First-principles data

gas-phase reaction MoO2Br2 + SiH3NHSiH3 → MoO(N(SiH3)2)(OH)Br2, second reactant: a molecular model of an imide bridge; surface modeled: silicon nitride / transition-state theory with Eckart tunneling on r2SCAN-D4//ωB97X-D3(BJ) (remark: not checked against measurements) / log10 k at 100 °C (high-pressure limit, k in cm³ molecule⁻¹ s⁻¹) -28.0 / log10 k at 200 °C (high-pressure limit, k in cm³ molecule⁻¹ s⁻¹) -25.5 / log10 k at 300 °C (high-pressure limit, k in cm³ molecule⁻¹ s⁻¹) -23.8 / log10 k at 400 °C (high-pressure limit, k in cm³ molecule⁻¹ s⁻¹) -22.6
gas-phase ligand substitution of MoCl4 with SiH3N(CH3)2, giving Mo(N(CH3)2)Cl3 and releasing SiH3Cl / transition-state theory with Eckart tunneling on PW6B95-D3(BJ)//ωB97X-D3(BJ) (remark: not checked against measurements; overstated, as the saddle lies below the reactants) / log10 k at 100 °C (high-pressure limit, k in cm³ molecule⁻¹ s⁻¹) -15.1 / log10 k at 200 °C (high-pressure limit, k in cm³ molecule⁻¹ s⁻¹) -15.2 / log10 k at 300 °C (high-pressure limit, k in cm³ molecule⁻¹ s⁻¹) -15.3 / log10 k at 400 °C (high-pressure limit, k in cm³ molecule⁻¹ s⁻¹) -15.3
gas-phase abstraction Ru(EtCp)(dmpd) + H → Ru(CH3C(CH2)CHC(CH2)CH2)(EtCp) + H2, dmpd: 2,4-dimethylpentadienyl / transition-state theory with Eckart tunneling on PBE0-D3(BJ)//ωB97X-D3(BJ) (remark: not checked against measurements) / log10 k at 100 °C (high-pressure limit, k in cm³ molecule⁻¹ s⁻¹) -12.5 / log10 k at 200 °C (high-pressure limit, k in cm³ molecule⁻¹ s⁻¹) -12.2 / log10 k at 300 °C (high-pressure limit, k in cm³ molecule⁻¹ s⁻¹) -11.9 / log10 k at 400 °C (high-pressure limit, k in cm³ molecule⁻¹ s⁻¹) -11.7
reaction in which gaseous WF6 and Al(N(CH3)2)3 swap ligands to produce gaseous W(N(CH3)2)F5 and Al(N(CH3)2)2F / transition-state theory with Eckart tunneling on ωB97M-V//ωB97X-D3(BJ) (remark: not checked against measurements; overstated, as the saddle lies below the reactants) / log10 k at 100 °C (high-pressure limit, k in cm³ molecule⁻¹ s⁻¹) -15.3 / log10 k at 200 °C (high-pressure limit, k in cm³ molecule⁻¹ s⁻¹) -15.2 / log10 k at 300 °C (high-pressure limit, k in cm³ molecule⁻¹ s⁻¹) -15.1 / log10 k at 400 °C (high-pressure limit, k in cm³ molecule⁻¹ s⁻¹) -15.0
gas-phase reaction between MoO2Cl2 and N2H4 yielding the addition product MoO(NH2NH)(OH)Cl2 / transition-state theory with Eckart tunneling on PBE0-D3(BJ)//ωB97X-D3(BJ) (remark: not checked against measurements; may be far slower at low pressure) / log10 k at 100 °C (high-pressure limit, k in cm³ molecule⁻¹ s⁻¹) -21.9 / log10 k at 200 °C (high-pressure limit, k in cm³ molecule⁻¹ s⁻¹) -20.6 / log10 k at 300 °C (high-pressure limit, k in cm³ molecule⁻¹ s⁻¹) -19.6 / log10 k at 400 °C (high-pressure limit, k in cm³ molecule⁻¹ s⁻¹) -18.9
the gas-phase protolysis Ir(CH2CHCH2)(CO)3 + HI → IrI(CO)3 + CH3CHCH2 / transition-state theory with Eckart tunneling on PBE0-D3(BJ)//ωB97X-D3(BJ) (remark: the same calculation in ωB97M-V missed its lab check on rates; part of the path wasn't followed, so the barrier may be higher) / log10 k at 100 °C (high-pressure limit, k in cm³ molecule⁻¹ s⁻¹) -15.3 / log10 k at 200 °C (high-pressure limit, k in cm³ molecule⁻¹ s⁻¹) -14.9 / log10 k at 300 °C (high-pressure limit, k in cm³ molecule⁻¹ s⁻¹) -14.7 / log10 k at 400 °C (high-pressure limit, k in cm³ molecule⁻¹ s⁻¹) -14.5
bimolecular gas-phase exchange Rh(CH2CHCH2)(CO)2 + Si2H6 → RhH(CO)2 + CH2CHCH2SiH2SiH3 / transition-state theory with Eckart tunneling on PW6B95-D3(BJ)//ωB97X-D3(BJ) (remark: not checked against measurements; a lower saddle may exist) / log10 k at 100 °C (high-pressure limit, k in cm³ molecule⁻¹ s⁻¹) -23.4 / log10 k at 200 °C (high-pressure limit, k in cm³ molecule⁻¹ s⁻¹) -21.2 / log10 k at 300 °C (high-pressure limit, k in cm³ molecule⁻¹ s⁻¹) -20.1 / log10 k at 400 °C (high-pressure limit, k in cm³ molecule⁻¹ s⁻¹) -19.4
gas-phase reaction Al(CH3)3 + Si(OH)2(OSiH3)2 → Al(OSi(OH)(OSiH3)2)(CH3)2 + CH4, second reactant: a molecular model of a geminal silanol; surface modeled: silica / transition-state theory with Eckart tunneling on ωB97M-V//ωB97X-D3(BJ) (remark: not checked against measurements; overstated, as the saddle lies below the reactants) / log10 k at 100 °C (high-pressure limit, k in cm³ molecule⁻¹ s⁻¹) -12.1 / log10 k at 200 °C (high-pressure limit, k in cm³ molecule⁻¹ s⁻¹) -12.8 / log10 k at 300 °C (high-pressure limit, k in cm³ molecule⁻¹ s⁻¹) -13.2 / log10 k at 400 °C (high-pressure limit, k in cm³ molecule⁻¹ s⁻¹) -13.5
gas-phase reaction HfCl4 + cyclo[OSiH2OSiH2] → Hf(OSiH2OSiH2Cl)Cl3, second reactant: a molecular model of a siloxane ring of two Si; surface modeled: silica / transition-state theory with Eckart tunneling on PW6B95-D3(BJ)//ωB97X-D3(BJ) (remark: not checked against measurements; overstated, as the saddle lies below the reactants) / log10 k at 100 °C (high-pressure limit, k in cm³ molecule⁻¹ s⁻¹) -9.6 / log10 k at 200 °C (high-pressure limit, k in cm³ molecule⁻¹ s⁻¹) -9.7 / log10 k at 300 °C (high-pressure limit, k in cm³ molecule⁻¹ s⁻¹) -10.0 / log10 k at 400 °C (high-pressure limit, k in cm³ molecule⁻¹ s⁻¹) -10.5
insertion reaction RhCl(CO)2 + SiF2 → Rh(SiClF2)(CO)2 in the gas phase / transition-state theory with Eckart tunneling on r2SCAN-D4//ωB97X-D3(BJ) (remark: the same calculation in ωB97M-V missed its lab check on rates; in ωB97M-V at 300 °C it's limited by collisions, so only an upper bound; overstated, as the saddle lies below the reactants; may be far slower at low pressure) / log10 k at 100 °C (high-pressure limit, k in cm³ molecule⁻¹ s⁻¹) -9.5 / log10 k at 200 °C (high-pressure limit, k in cm³ molecule⁻¹ s⁻¹) -9.5 / log10 k at 300 °C (high-pressure limit, k in cm³ molecule⁻¹ s⁻¹) -9.4 / log10 k at 400 °C (high-pressure limit, k in cm³ molecule⁻¹ s⁻¹) -9.4
gas-phase abstraction Ni(acac)2 + H → Ni(CH3C(O)CHC(CH2)O)(acac) + H2, acac: acetylacetonate / transition-state theory with Eckart tunneling on PW6B95-D3(BJ)//ωB97X-D3(BJ) (remark: not checked against measurements; a ground state's spin is unsure) / log10 k at 100 °C (high-pressure limit, k in cm³ molecule⁻¹ s⁻¹) -13.5 / log10 k at 200 °C (high-pressure limit, k in cm³ molecule⁻¹ s⁻¹) -13.0 / log10 k at 300 °C (high-pressure limit, k in cm³ molecule⁻¹ s⁻¹) -12.6 / log10 k at 400 °C (high-pressure limit, k in cm³ molecule⁻¹ s⁻¹) -12.3
insertion reaction SiHCl3 + SiH2 → SiH2ClSiHCl2 in the gas phase / transition-state theory with Eckart tunneling on CCSD(T)//ωB97X-D3(BJ) (remark: the same calculation in ωB97M-V missed its lab check on rates; overstated, as the saddle lies below the reactants; may be far slower at low pressure) / log10 k at 100 °C (high-pressure limit, k in cm³ molecule⁻¹ s⁻¹) -12.8 / log10 k at 200 °C (high-pressure limit, k in cm³ molecule⁻¹ s⁻¹) -12.9 / log10 k at 300 °C (high-pressure limit, k in cm³ molecule⁻¹ s⁻¹) -13.0 / log10 k at 400 °C (high-pressure limit, k in cm³ molecule⁻¹ s⁻¹) -13.0
the gas-phase abstraction SiH3N(CH3)2 + OH → SiH2N(CH3)2 + H2O / transition-state theory with Eckart tunneling on CCSD(T)//ωB97X-D3(BJ) (remark: this method's rates of abstraction were about tenfold off measurements; overstated, as the saddle lies below the reactants) / log10 k at 100 °C (high-pressure limit, k in cm³ molecule⁻¹ s⁻¹) -12.9 / log10 k at 200 °C (high-pressure limit, k in cm³ molecule⁻¹ s⁻¹) -12.8 / log10 k at 300 °C (high-pressure limit, k in cm³ molecule⁻¹ s⁻¹) -12.7 / log10 k at 400 °C (high-pressure limit, k in cm³ molecule⁻¹ s⁻¹) -12.6
gas-phase ligand substitution of ZrCl4 with SiH3N(CH3)2, giving Zr(N(CH3)2)Cl3 and releasing SiH3Cl / transition-state theory with Eckart tunneling on ωB97M-V//ωB97X-D3(BJ) (remark: not checked against measurements) / log10 k at 100 °C (high-pressure limit, k in cm³ molecule⁻¹ s⁻¹) -18.9 / log10 k at 200 °C (high-pressure limit, k in cm³ molecule⁻¹ s⁻¹) -18.1 / log10 k at 300 °C (high-pressure limit, k in cm³ molecule⁻¹ s⁻¹) -17.6 / log10 k at 400 °C (high-pressure limit, k in cm³ molecule⁻¹ s⁻¹) -17.2
insertion reaction TiCl4 + SiCl2 → Ti(SiCl3)Cl3 in the gas phase / transition-state theory with Eckart tunneling on PW6B95-D3(BJ)//ωB97X-D3(BJ) (remark: the same calculation in ωB97M-V missed its lab check on rates; a lower saddle may exist; overstated, as the saddle lies below the reactants; may be far slower at low pressure) / log10 k at 100 °C (high-pressure limit, k in cm³ molecule⁻¹ s⁻¹) -12.6 / log10 k at 200 °C (high-pressure limit, k in cm³ molecule⁻¹ s⁻¹) -13.0 / log10 k at 300 °C (high-pressure limit, k in cm³ molecule⁻¹ s⁻¹) -13.2 / log10 k at 400 °C (high-pressure limit, k in cm³ molecule⁻¹ s⁻¹) -13.3
gas-phase reaction between WO2Cl2 and HCl yielding the addition product WO(OH)Cl3 / transition-state theory with Eckart tunneling on PW6B95-D3(BJ)//ωB97X-D3(BJ) (remark: not checked against measurements; part of the path wasn't followed, so the barrier may be higher; may be far slower at low pressure) / log10 k at 100 °C (high-pressure limit, k in cm³ molecule⁻¹ s⁻¹) -18.6 / log10 k at 200 °C (high-pressure limit, k in cm³ molecule⁻¹ s⁻¹) -17.5 / log10 k at 300 °C (high-pressure limit, k in cm³ molecule⁻¹ s⁻¹) -16.8 / log10 k at 400 °C (high-pressure limit, k in cm³ molecule⁻¹ s⁻¹) -16.2